DFT results

low-density a-InGaZnO$_4$ model with ρ = 5.24 g·cm⁻³, O atom (bonded to 1 In, 1 Ga and 2 Zn; 3.52 Å from the defect) at an O vacancy holding one H (charge +1; as H on metal; the missing O was bonded to 1 In, 1 Ga and 1 Zn; nearest metals In at 2.1 Å, Zn at 2.4 Å, Ga at 3.3 Å, In at 3.5 Å and Zn at 3.7 Å) by r2SCAN (remark: such values missed their lab check; a learned potential made the glass; includes a lasting rearrangement of the glass) => oxygen-17 quadrupolar coupling C_Q 2.68 MHz, EFG asymmetry parameter η 0.67